compound; space group; case; functional; remark; average volume per atom [Å³ per atom]
tetragonal barium vanadium tin oxide BaV₂SnO₆; P4/mmm; -; GGA-PBEsol; doubtful; 11.5
rhombohedral Mo-Pt compound MoPt₃; R3̄m; -; MACE-MPA-0 (machine-learned potential); -; 15.6
4H-germanium carbide; P6₃mc; uniaxial strain ε = -1.5% along [0001]; GGA-PBEsol; -; 11.7
monoclinic silicon monotelluride (SiTe); C2; uniaxial strain ε = +0.5% along [100]; rVV10; -; 31.3